Calculated properties

Task: estimate the LAK result for Hf3B4 (Immm).
Answer: calculated E_gap 0.0 eV

Task: estimate the RS-DDH result for ordered Cd0.5Hg0.5S (I-42d, No. 122).
Answer: calculated E_gap 1.2 eV

Q: What does AM05 give for magnesium chromate (Cmcm, No. 63)?
A: The calculated E_gap is 2.4 eV.

Q: What does DFT-HSE06 give for ordered Rb0.5K1.5Se (P-4m2, No. 115)?
A: The calculated E_gap is 2.8 eV.

Task: estimate the DFT-r2SCAN result for K3 Se1 Ta1 Te3 (R3m, No. 160) (+2.4% uniaxial strain along [1-100]).
Answer: calculated E_gap 1.6 eV

Task: estimate the DFT-PBEsol result for ordered ScSb0.2As0.8 (Immm, No. 71).
Answer: calculated E_gap 0.0 eV

Q: What does MN12-SX give for Bi1 Ca1 (P6_3/mmc, No. 194) (-1.6% biaxial strain in the (0001) plane)?
A: The calculated E_gap is 0.0 eV.

Q: What does evGW@r2SCAN give for GaAl2As2Sb (I-4m2) (+1.5% uniaxial strain along [100])?
A: The calculated E_gap is 1.8 eV.

Q: What does r2SCAN+SOC give for Ca1 In2 Zn3 (P4/mmm, No. 123)?
A: The calculated E_gap is 0.0 eV.

Task: estimate the DFT-HSE06 result for Ga2 N4 Sc1 Y1 (P4mm, No. 99).
Answer: calculated E_gap 1.5 eV

Task: estimate the DFT-PBEsol result for Ge1 La3 P1 Te2 Y1 (Pm, No. 6).
Answer: calculated E_gap 0.0 eV

Task: estimate the r2SCAN+SOC result for Co1 Ir1 Nb1 (P6_3/mmc, No. 194).
Answer: calculated E_gap 0.0 eV